First-principles data

aluminium antimonide (space group F-43m) by an independent-particle absorption spectrum (r2SCAN, shifted to G0W0's gap) => calculated offset of the absorption edge above Eg 0.50 eV, Δn at 589 nm 0.000, n at 589 nm 3.55 [observed: refractive index = 3.4 (zincblende, 300 K)]
gamma-gallium(II) selenide by an independent-particle absorption spectrum (r2SCAN, shifted to HSE06's gap) => calculated offset of the absorption edge above Eg 0.34 eV, Δn at 589 nm 0.050, n at 589 nm 2.93 [observed: GaSe (phase not stated): size of the birefringence = 0.35 (at 1000 nm, approximate value), refractive index = 2.94 (at 589 nm)]
KInI2 (space group Pnma) by an independent-particle absorption spectrum (r2SCAN, shifted to HSE06's gap) => calculated offset of the absorption edge above Eg 0.11 eV, Δn at 589 nm 1.111
ferrous molybdate (space group P-1), gap: own, wavelength: 633, thickness: 200 by r2SCAN+U => calculated offset of the absorption edge above Eg 0.12 eV, calculated Kane energy EP of the lowest direct interband transition 0.04 eV, n at 633 nm 2.76, Δn at 633 nm 0.487
AuPt₂Zr₂YSb₄ (space group Cc) by an independent-particle absorption spectrum (r2SCAN, shifted to HSE06's gap) => calculated offset of the absorption edge above Eg 0.27 eV, Δn at 589 nm 0.634, n at 589 nm 5.13
BaNbF7 (space group P21/m), gap: HSE06, wavelength: 589, thickness: 500 by an independent-particle absorption spectrum (r2SCAN+rVV10, shifted to HSE06's gap) => calculated offset of the absorption edge above Eg 0.13 eV, n at 589 nm 1.62, Δn at 589 nm 0.015
cadmium niobate (space group Fd-3m), gap: HSE06, wavelength: 589, thickness: 500 by an independent-particle absorption spectrum (r2SCAN, shifted to HSE06's gap) => calculated offset of the absorption edge above Eg 0.51 eV, n at 589 nm 2.36, Δn at 589 nm 0.000
CuSbTeSe (space group P6₃mc) by an independent-particle absorption spectrum (r2SCAN, shifted to HSE06's gap) => calculated offset of the absorption edge above Eg 0.15 eV, Δn at 589 nm 0.036, n at 589 nm 5.07
ordered GeTe₀.₈₇₅Se₀.₁₂₅ (space group R3m) by an independent-particle absorption spectrum (r2SCAN+D4, shifted to HSE06's gap) => calculated offset of the absorption edge above Eg 0.34 eV, Δn at 589 nm 0.088, n at 589 nm 5.62
MgNaGeTe₃ (space group P-31m), gap: HSE06, wavelength: 248, thickness: 500 by an independent-particle absorption spectrum (r2SCAN, shifted to HSE06's gap) => calculated offset of the absorption edge above Eg 0.31 eV, n at 248 nm 2.84, Δn at 248 nm 0.467
Mn2ZnAl6Sb6Te3 (space group R3), gap: HSE06, wavelength: 248, thickness: 500 by an independent-particle absorption spectrum (r2SCAN+rVV10, shifted to HSE06's gap) => calculated offset of the absorption edge above Eg 0.30 eV, n at 248 nm 2.47, Δn at 248 nm 0.324
DyHS (space group P6₃/mmc) by an independent-particle absorption spectrum (r2SCAN+rVV10, shifted to HSE06's gap) (remark: 4f levels left out) => calculated offset of the absorption edge above Eg 0.29 eV, Δn at 589 nm 0.104, n at 589 nm 2.78
AlCuAs₄ (space group P4₁), gap: HSE06, wavelength: 589, thickness: 500 by an independent-particle absorption spectrum (r2SCAN, shifted to HSE06's gap) => calculated offset of the absorption edge above Eg 0.42 eV, n at 589 nm 4.27, Δn at 589 nm 0.301
Mo2O5Cl2 (space group Cmc21) by an independent-particle absorption spectrum (r2SCAN, shifted to HSE06's gap) => calculated offset of the absorption edge above Eg 0.20 eV, Δn at 589 nm 0.420, n at 589 nm 2.33
Li₂ZnAl₂C₅N₁₀ (space group C222), gap: own, wavelength: 266, thickness: 500 by r2SCAN => calculated offset of the absorption edge above Eg 0.84 eV, calculated Kane energy EP of the lowest direct interband transition 0.20 eV, n at 266 nm 1.90, Δn at 266 nm 0.795
TiBeLa₃Te₃S₄ (space group P6₃) by an independent-particle absorption spectrum (r2SCAN, shifted to HSE06's gap) => calculated offset of the absorption edge above Eg 0.04 eV, Δn at 589 nm 0.473, n at 589 nm 3.20